Pd substituting for one Ru atom 0.8 Å beneath the stepped Ru(10-15) surface / rev-vdW-DF2 / signed vertical distance of Pd above the clean slab's top atoms -0.59 Å / off-center displacement of Pd 0.19 Å / closest palladium–ruthenium contact distance 2.68 Å / Bader effective charge of Pd -0.27 e / maximum displacement of the host atoms 0.05 Å
Pd in place of one Rh atom 0.5 Å below the Si-terminated MnP-type RhSi(011) surface, axes b < a < c / rev-vdW-DF2 / signed vertical distance of Pd above the clean slab's top atoms -0.44 Å / off-center displacement of Pd 0.09 Å / closest palladium–silicon contact distance 2.42 Å / closest palladium–rhodium contact distance 2.79 Å / Bader effective charge of Pd -0.64 e / maximum displacement of the host atoms 0.07 Å